We ran DD-RSH-CAM on rhodium replacing germanium in triclinic ordered GeSe0.25S0.75 (P-1) (ordered alloy, Wyckoff 2i, site coordination 2 S + 1 Se, d_avg = 2.48 Å) and found that its nearest-neighbour Rh–S distance, charge state +1 is 2.36 Å, its displacement of Rh from the lattice site in charge state +1 is 0.85 Å, its nearest-neighbour Rh–S distance, charge state 0 is 2.36 Å, its displacement of Rh from the lattice site in charge state 0 is 0.83 Å, its nearest-neighbour Rh–S distance, charge state -1 is 2.48 Å and its displacement of Rh from the lattice site in charge state -1 is 0.88 Å.
When rhodium replacing zinc in cubic ordered ZnSe0.25S0.75 (P-43m) (alloy with ordered site occupancies) is calculated with r2SCAN, the nearest-neighbour Rh–S distance, charge state +2 is 2.28 Å, the displacement of Rh from the lattice site in charge state +2 is 0.13 Å, the nearest-neighbour Rh–S distance, charge state 0 is 2.40 Å, the displacement of Rh from the lattice site in charge state 0 is 0.05 Å, the nearest-neighbour Rh–S distance, charge state -1 is 2.37 Å and the displacement of Rh from the lattice site in charge state -1 is 0.33 Å.